## cubic Mg3N2, palladium dopant on a magnesium site (Pd_Mg), 1 in 24
HSE06 results
ΔE_sub: 3.8 eV

## SrRh6As4 in P-6m2
PBEsol results
average DOS within approximately ±0.4 eV of the Fermi level: 0.470 states/eV per atom

## Sr2HgP2 in Cmc2_1, orthorhombic, neutral strontium vacancy (V_Sr) (5-fold site), 30-atom cell
r²SCAN results
remark: doubtful: the result may have an error that comes from the set-up or the analysis
average nearest-neighbor outward relaxation at the defect site: 0.098 Å

## BaPt2Al2 in P4/nmm, tetragonal, (100) surface plane, 11.1 Å film
r²SCAN+SOC results
average DOS within approximately ±0.2 eV of the Fermi level: 0.502 states/eV per atom

## BaCdS2 in Pnma, (001) surface, 20.7 Å film
PET-OMat-S+D3(BJ) (machine-learned potential) results
surface energy γ: 0.6 J/m²

## Na2AgCl3 in Immm, orthorhombic, (100) surface plane, 7.9 Å film
HSE06 results
mean nearest-neighbour distance: 2.661 Å
slab thickness between the outermost nuclei: 6.130 Å
shortest interatomic contact: 2.609 Å

## ZrTaW2C4 in P21/m, (010) surface, 7.8 Å film
PBEsol results
calculated bandgap: 0.0 eV

## ordered Cd0.25Zn0.75S0.75Se0.25 in P3m1, trigonal, neutral selenium vacancy (V_Se), 32-atom cell, from the pure elements
PBEsol results
defect formation energy: 1.2 eV

## Mg2AgGaSe2S2 in Fmm2
SevenNet-l3i5 (machine-learned potential) results
incompressibility: 50 GPa

## D03 Mg3Y, neutral yttrium vacancy (V_Y), 32-atom cell
r²SCAN results
average DOS within approximately ±0.4 eV of the Fermi level: 0.449 states/eV per atom

## Sc3PdAl3Si2 in P-62m, hexagonal, (10-10) surface plane, 5.7 Å film
PBEsol results
surface energy γ: 1.6 J/m²

## ordered PbSe0.625Te0.375 in C2/m, monoclinic, antimony dopant on a tellurium site (Sb_Te) (site 1 of 2), 1 in 9
r²SCAN results
length of lattice vector a: 7.680 Å
lattice constant b: 4.456 Å
cell length c: 29.31 Å
average of the 6 shortest interatomic distances from the doping site: 3.130 Å
change in cell volume per atom: -0.542 %